DFT results

When Cu2InSnSb2 [No. 160] (fixed Au2InSnSb2 cell) is calculated with OFR2 (remark: doubtful: it relaxed to a cell whose proportions differ from the given one's by over 8%), the density of states within about 0.2 eV of the Fermi level is 0.447 states/eV per atom. When Li2H4O2BrI [No. 25] is calculated with DFT-r2SCAN, the lattice constant a is 4.211 Å, the lattice constant b is 6.192 Å, the lattice constant c is 5.460 Å, the density is 2.995 g/cm³, the mean distance to the nearest neighbour is 1.501 Å and the shortest distance from Li to its first shell of neighbours is 2.032 Å.